| Formula | Space group | Functional | Lowest optical-branch frequency at the BZ center (negative for an imaginary mode) [1/cm] |
|---|---|---|---|
| W6C5 | C2/m | PET-MAD-S 1.6 (machine-learned potential) | 84.73 |